amorphous mixed oxide of indium, gallium and zinc in the atomic proportions 2:1:3, O atom (neighbours Ga at 1.85 Å (which has 4 O), In at 2.03 Å (4 O), In at 2.18 Å (5 O); 2.21 Å from the defect) at an O vacancy (charge +2; the missing O was bonded to 3 In and 1 Ga; nearest metals In at 2.2 Å, In at 2.3 Å, In at 2.5 Å, Ga at 2.6 Å and Ga at 3.1 Å) by r2SCAN (remark: not checked against measurements; a learned potential made the glass; without the cell's charged background, about 0.2 eV higher per unit of positive charge; with the core hole its sign may differ) => initial-state ΔBE(O 1s) vs. the O mean in the defect-free film 0.40 eV, O 1s binding energy shift in the initial-state approximation, relative to the same atom without the defect 0.33 eV
baddeleyite-type hafnium oxide, defect pair of a Sn-on-Hf substitution and a La-on-Hf substitution, charge 0, spin 1/2, about C1 symmetry, nucleus: Hf with 7 O at 2.00 to 2.34 Å, 2.17 Å from the atom with the most spin by r2SCAN on HSE06 geometries => integrated spin magnetization in the atom's Voronoi volume -0.013 electrons
Ru(CH₃C(CH₂)CH₃)Cl₃ adsorbate on the (Al,Ru)-terminated RuAl(110) slab by rev-vdW-DF2 (remark: this method missed its lab check) => ΔE_form (ref. Ru(s), CH₄(g), HCl(g), H₂(g)) -0.36 eV
α-cristobalite SiO₂(101) with single silanols (one OH per surface Si) at 4.9 per nm², reaction O-V(NMe2)3* + H2O → O-V(NMe2)2(OH)* + HNMe2 (co-reactant's ligand exchange; following O-H* + V(NMe2)4 → O-V(NMe2)3* + HNMe2; the grafted V is bonded to one O of the surface), surface cell area 1.63 nm² by transition-state theory on HSE06-D3(BJ)//r2SCAN+rVV10 (remark: r2SCAN+rVV10 missed its lab check on barriers; the products lie above the transition state; the reference surface isn't in its lowest form; the reference surface relaxed to a lower form) => log10 of the surface reaction rate constant in s⁻¹, starting from the adsorbed state, at 300 °C 9.2, log10 of the surface reaction rate constant in s⁻¹, starting from the adsorbed state, at 400 °C 9.6
theta-Al2O3 (C2/m), N on O's site next to a vacancy of Al, charge +3, spin 1/2, on the Al site with 4 O at a mean 1.77 Å and the O site with 3 Al at a mean 1.83 Å, about Cs symmetry, nucleus: O with 1 N at 1.32 Å and 1 Al at 1.89 Å, 1.32 Å from the atom with the most spin, mean of 2 alike by r2SCAN on HSE06 geometries => oxygen-17 quadrupole coupling constant (QCC) -14.7 MHz, integrated spin magnetization in the atom's Voronoi volume 0.164 electrons
transition state of the gas-phase protolysis Ni(EtCp)2 + N2H4 → Ni(NH2NH)(EtCp) + EtCpH, singlet path; EtCpH: 1-ethylcyclopentadiene by ωB97X-D3(BJ) => length of the Ni-C bond being cleaved 2.18 Å, Ni-C Mayer bond order (breaking bond) 0.89, length of the H-N bond being cleaved 1.51 Å, H-N Mayer bond order (breaking bond) 0.20, forming Ni–N bond length 1.88 Å, Mayer's bond order for the nascent nickel-nitrogen bond 0.71
NbAl3 (I4/mmm), La migration by the vacancy mechanism, on Al's site, paired with a vacancy of Al, rich limits set by the pure elements or spontaneous vacancies, ignoring other compounds by r2SCAN (remark: this method missed its lab check; diffusion in real samples may be far faster) => Nb-rich activation energy for diffusion via equilibrium vacancies 3.05 eV, Al-rich activation energy for diffusion via equilibrium vacancies 3.70 eV
homogeneous gas reaction in which W(CO)₅ oxidatively adds PH₃ to afford WH(PH₂)(CO)₅ by ωB97X-D3(BJ) => first reactant's Hirshfeld charge on tungsten 0.13 e, length of the reacting P–H bond in the second reactant 1.42 Å, Mayer bond order of the reacting P-H bond in the second reactant 0.98, Hirshfeld charge at the P center of the second reactant 0.02 e
Si–N bond cleavage by H₃PO₄ together with H₃O⁺ in the silicon nitride cluster model Si(NHSiH₃)₂(OH)-NHSiH₃ in aqueous solution, 3 additional explicit water molecules, 1 M preassociated etchant, associative pathway by ωB97M-V/SMD//B3LYP-D4 (remark: this method missed its lab check) => complexation free energy at 25 °C (reactant complex minus separated reactants) 18.0 kJ mol⁻¹, activation free energy from the separated reactants to the first transition state (Si–O bond formation) at 25 °C 43.9 kJ mol⁻¹, free energy of intermediate 1 (adduct) at 25 °C with respect to the separated reactants 20.4 kJ mol⁻¹, second-intermediate free energy referenced to the free reactants (adduct, 25 °C) -1.0 kJ mol⁻¹, relative Gibbs energy of TS2 (hydrogen transfer, 25 °C, separated reactants as zero) 8.3 kJ mol⁻¹, Gibbs energy of the third reaction intermediate (adduct) minus the summed Gibbs energies of the individual reactants at 25 °C -1.6 kJ mol⁻¹
clean (0001) surface of cobalt, surface Co atom (bonded to H and 9 Co; level with the adsorbate-free surface's top heavy atom; one of 3 alike) beside reacted AlHMe2 (split into CH3Al (on Co), H (on Co) and CH3 (on Co)), adsorbed at a surface density of 1.19 × 10¹⁴ per cm² by r2SCAN+rVV10 (remark: other products may be lower) => bonded Co–H distance 1.74 Å, shortest Co–Co bond length 2.41 Å, Co-Co bond length (max) 2.49 Å
S on one top-plane Si site of the Si-terminated C49-TiSi₂(021) surface, axis setting a < c < b by BEEF-vdW on rescaled rev-vdW-DF2 geometries (remark: the same calculation in rev-vdW-DF2 missed its lab check on pure metals; the real surface would probably be partly covered by its own adatoms) => reaction energy for substituting S for Si, consuming H₂S(g) and releasing H₂(g) and Si(s) -1.56 eV, solute segregation energy (zero at the corresponding site 5.4 Å deep, negative where this site is more stable) -2.08 eV
titanium monosilicide (Pnma), added Ga atom, on a Si site, having kicked out the Si atom by r2SCAN => QTAIM atomic charge q(Ga) -0.64 e, Ga site moment, m(Ga) 0 μB, V_rel 20.3 Å3, shortest gallium-silicon distance 2.35 Å, shortest gallium-titanium distance 2.59 Å
C on O's site with added F near the interface of amorphous SiO2 on amorphous InGaZnO4, 1.7 Å into the amorphous InGaZnO4 from interface 1 by r2SCAN (remark: one site in one model; includes a wider rearrangement of the stack; an unsure charge correction; the passivant doesn't stay bonded at the defect; not checked against measurements) => binding energy Eb referenced to an isolated F atom, positive for a bound state, with the defect charge unchanged at +4 2.41 eV
O/Ta(110) with 19.6 O atoms nm⁻² adsorbed on the originally clean surface, reaction 1/2 O2(g) → O(surface), surface unit cell of 0.92 nm² by rev-vdW-DF2//r2SCAN+rVV10 (remark: r2SCAN+rVV10 missed its lab check; a rebuilt layer, which a real surface needn't reach) => average ΔE of reaction over the coverage range from zero to the present coverage -4.62 eV, mean energy of reaction for raising the coverage from 13.0 per nm² to this value -4.47 eV
4H-silicon carbide, defect pair of a vanadium-on-Si substitution and a Cl-on-C substitution, on the quasi-cubic site of C and the quasi-cubic site of Si, net spin 1 μB at charge +3 and 2 μB at charge +2 by r2SCAN (remark: such energies were too low in their lab check) => Eem for electron capture at q = +3 (vertical, if radiative) 1.76 eV, vertical excitation energy from the VBM to the defect level, initial charge state +3 0.85 eV
luzonite Ga₀.₇₅Al₀.₂₅As, Ru-on-Ga substitution, chemically ordered alloy by HSE06 => shortest Ru–As bond length, q = -2 2.43 Å, magnitude of the Ru displacement from its lattice site for defect charge -2 0.00 Å
silicon, defect pair of interstitial Ni and Sn at a substitutional site, charge +1, spin 1/2, about Cs symmetry, nucleus: Ni with 5 Si at 2.26 to 2.38 Å and 1 Sn at 2.52 Å, part of the defect and with the most spin by PBEsol on HSE06 geometries (remark: not checked against measurements; sensitive to the k-mesh) => nuclear quadrupole coupling constant e²qQ/h of ⁶¹Ni 3.48 MHz
reaction Al(EtCp)I2* → Al(EtCp)I* + I* on Al-terminated Ni2Al3(10-11) by rev-vdW-DF2 => TS Al···I distance (bond cleavage) 3.30 Å, ν‡ (magnitude of the imaginary frequency, fixed slab) 25 cm⁻¹, net charge on the adsorbate at the saddle point (Bader partitioning) -2.46 e, ZPE correction to Ea,fwd -0.01 eV
bixbyite scandium oxide, defect pair of a N-on-O substitution and a N-on-O substitution, energetically preferred configuration in each charge state by HSE06 (remark: the supercell may bias an open shell's anisotropy; not checked against measurements) => defect level E(+3/+2) − Ev, hydrostatic strain with ΔV/V₀ = -1.5% 1.647 eV, defect level E(+3/+2) − Ev, hydrostatic strain with ΔV/V₀ = +1.5% 1.830 eV, charge transition level ε(+3/+2) relative to the VBM at -2% biaxial strain in the (001) plane, most favorable defect orientation 1.501 eV, defect level E(+3/+2) − Ev in the most stable orientation, uniaxially stressed along [110] to -1% strain 1.686 eV, defect level E(+3/+2) − Ev in the most stable orientation, uniaxially stressed along [110] to +1% strain 1.747 eV
amorphous mixed oxide of indium, gallium and zinc in the atomic proportions 2:3:1, O atom (bonded to 2 In and 1 Ga; 3.54 Å from the defect) at an O vacancy holding one H (charge -1; as H on metal; the missing O was bonded to 1 In, 2 Ga and 1 Zn; nearest metals Zn at 1.6 Å, Ga at 2.0 Å, Ga at 2.1 Å, In at 2.5 Å and Ga at 2.9 Å) by HSE06 on r2SCAN geometries (remark: such values missed their lab check; a learned potential made the glass; it may ionize in a larger cell; metals trap two of the electrons, and in HSE06 such forms are almost never as stable as charge +1) => ¹⁷O C_Q 5.24 MHz
cleavage of Si(SiH₃)₂F-H at the Si-H bond by OH⁻ in the presence of N(CH₃)₄⁺ in aqueous solution, as a model of silicon, 3 additional explicit water molecules, 1 M preassociated etchant, associative pathway by ωB97M-V/C-PCM//B3LYP-D4 (remark: this method missed its lab check; the change with temperature is unreliable) => decadic logarithm of the Eyring–Polanyi rate per bond in s⁻¹ at 80 °C with the pre-formed etchant complex at 1 mol dm⁻³ 6.3
second intermediate in the aqueous cleavage of the Ge-Ge bond of Ge(OH)F2-GeH3 (a cluster model of germanium) by F⁻, 3 further explicit waters, etchant at 1 mol/L, associative path; at this point: with the bond broken and a new group on the center by B3LYP-D4/C-PCM => Ge–Ge distance to the leaving group 4.405 Å
cobalt disilicide (Fm-3m), randomly distributed Ni_Co substitutional defects, defect-to-lattice-site ratio 5.8:100, corresponding to 17% of the cobalt positions by PBEsol => g(EF), electronic density of states per atom at the Fermi level 0.28 states/(eV atom)
amorphous InGaZnO₄ cooled from the melt at 3 K/ps, O atom (bonded to 2 In and 1 Ga; 3.00 Å from the defect) at an O vacancy holding one H (charge +1; as H on metal; the missing O was bonded to 2 In and 2 Zn; nearest metals Zn at 1.9 Å, In at 2.0 Å, Zn at 2.3 Å, In at 2.4 Å and Ga at 3.4 Å) by r2SCAN (remark: such values missed their lab check; a learned potential made the glass) => ¹⁷O C_Q 5.50 MHz, ηQ 0.11